1. the reaction Al(C2H5)2* + CuI* → Al(C2H5)2I* + Cu* on Al-terminated θ-CuAl2(001): optB88-vdW//rev-vdW-DF2 (remark: this method puts whole depositions too far uphill; the surface itself rearranges) reaction energy with each species adsorbed separately -0.10 eV
2. the gas-phase dissociative ionization e⁻ + Ga(SiH3) → Ga⁺ + SiH3 + 2 e⁻: B2GP-PLYP-D3(BJ)//ωB97X-D3(BJ) (remark: not checked against measurements) 0 K thermochemical limit for the reaction 8.21 eV
3. gaseous WF4(NH2)⁻, triplet, anion of: amidotetrafluorotungsten: ωB97X-D3(BJ) Hirshfeld charge on W 0.51 e, minimum Hirshfeld charge on a single F atom -0.38 e, most positive Hirshfeld charge on a single F atom -0.29 e, Hirshfeld charge on the NH2 ligand -0.15 e, net Hirshfeld spin population at the W site 1.63, lowest Hirshfeld spin population among the fluorine atoms 0.05
4. gaseous WSF3, name: trifluorosulfidotungsten: ωB97M-V//ωB97X-D3(BJ) W 5d contribution to the hole orbital after ionisation without geometry relaxation 57 %, S 3p contribution to the hole orbital after ionisation without geometry relaxation 17 %, F 2p contribution to the hole orbital after ionisation without geometry relaxation 13 %, W 6s contribution to the hole orbital after ionisation without geometry relaxation 10 %, rms radius of the hole orbital for vertical ionization 1.6 Å
5. fluorinated bixbyite Y$_{2}$O$_{3}$(111), F areal density 3.1 × 10¹⁴ cm⁻², reaction Y* + 3 F* + HCl(g) → Y vacancy + YF2Cl(g) + HF(g) at a top Y atom (originally bonded to 3 O and 3 F), 1.94 nm² cell: HSE06-D3(BJ)//r²SCAN+rVV10 (remark: r2SCAN+rVV10 missed its lab check on which materials etch) overall reaction energy, normalised to the number of atoms removed 8.49 eV
6. Q³ α-cristobalite SiO$_{2}$(101) surface (4.9 SiOH nm⁻²), cell's unreacted O-H bonds (5, held in place) around the step O-H* + SiH3(NiPr2) → O-SiH3* + HNiPr2, 1.6 nm² cell: PBEsol Born charges (remark: not checked against measurements; the product may have lower forms; rough, from few k-points) total infrared stretching intensity after the reaction step, polarised perpendicular to the surface 38 km/mol
7. cyclo[CCCHCHCH] adsorbed on Mo(111): rev-vdW-DF2 (remark: this method missed its lab check) formation energy ΔE$_{f}$ with respect to gaseous CH$_{4}$ and H$_{2}$ 3.96 eV
8. clean (110) surface of tungsten, C atom (bonded to H and 2 C, and to 2 W of the surface; one of 2 alike) of intact adsorbed thiophene, coverage 0.88 per nm²: PBEsol ΔSCF on r²SCAN+rVV10 geometries (remark: not checked against measurements; at best metastable, as a reacted form is lower) core-level C 1s binding-energy shift (relative to C bonded to H and 2 C in gaseous thiophene, after adding the adsorbate-free surface's work function) -1.09 eV